Simulation summary

crystal & case & functional & remark & NQCC C_Q for ¹⁷O [MHz] & asymmetry parameter η of the electric field gradient tensor \\
\hline
amorphous InGaZnO4 of low density (5.24 g/cm³) & O atom (bonded to 2 In and 2 Zn; 3.52 Å from the defect) at an O vacancy (charge 0; the missing O was bonded to 1 In, 2 Ga and 1 Zn; nearest metals Zn at 1.7 Å, Ga at 1.8 Å, Ga at 1.9 Å, In at 2.5 Å and Zn at 3.7 Å) & DFT (r2SCAN) & such values missed their lab check; a learned potential made the glass & -3.36 & 0.86 \\